compound; symmetry; system; functional; result; experiment
CdGe3La2; #62; gap: HSE06, wavelength: 193, period: 100, width: 30, height: 150; Meep, on PBEsol; "WGP ER (λ = 193 nm) 13.3 dB; wire-grid transmittance T at λ = 193 nm 29 %"; -
ordered Mg0.5Zn0.5Te0.5Se0.5; #160; -; r2SCAN, quasi-harmonic to first order; "r2SCAN-calculated average linear thermal expansivity at room temperature 7.3 ppm/K; linear thermal expansivity α averaged from 300 K to 1000 K using the r2SCAN meta-GGA 7.9 ppm/K; Grüneisen γ (300 K, r²SCAN) 0.75; α_V B_T (300 K, r²SCAN) 1.06 MPa/K"; -
Mg4MnTe5; #82; -; derived from displacements and Berry phases for the dielectric response (r2SCAN+rVV10); mean polar phonon frequency 229 cm-1; -
Pt2SeTe2; #166; -; r2SCAN meta-GGA; "elastic shear modulus 20 GPa; modulus of elasticity in tension 51 GPa"; -
AlU(041) surface; #63; -; r2SCAN meta-GGA; electron work function 3.87 eV; -
B3 beryllium selenide; -; -; HSE06 hybrid DFT; computed band-gap energy 3.49 eV; band gap 4.2 eV
HoLi3P2; #164; -; r2SCAN+rVV10; compression modulus 68 GPa; -
rhombohedral yttrium oxyfluoride; #166; -; HSE06 hybrid DFT; κ_ph at room temperature along the most thermally conductive direction, from the BTE at the HSE06 level 7.05 W/m-K; -
CaGa2S4; Cccm; -; r2SCAN meta-GGA; ΔH_f -1.30 eV/atom; -
CuAu-ordered AIS; -; -; r2SCAN meta-GGA; "a-axis lattice thermal conductivity at room temperature (r2SCAN, phonon BTE) 1.74 W/m-K; lattice thermal conductivity along the b axis at room temperature (BTE, r2SCAN) 1.74 W/m-K; c-axis lattice thermal conductivity at room temperature from the Boltzmann transport equation with r2SCAN 0.89 W/m-K; phonon mean free path at 50% cumulative lattice thermal conductivity at room temperature (BTE, r2SCAN) 7.9 nm; mean κ_lat at room temperature with no phonon–isotope scattering (r2SCAN phonon BTE) 1.46 W/m-K; τ_4ph⁻¹/τ_tot⁻¹ for heat-carrying modes (r2SCAN-BTE, T = 300 K) 42.4 %"; -
O6Ra3W; #225; -; r2SCAN meta-GGA; "ρ 8.65 g/cm^3; ΔE vs. competing phases 59 meV atom⁻¹; cohesive energy E_c 5.68 eV/atom"; -
ordered Ta0.75Nb0.25C; #65; -; the bands' velocities (r2SCAN, with PBEsol's spin-orbit correction); plasma frequency (r2SCAN, with any SOC correction) 7.36 eV; -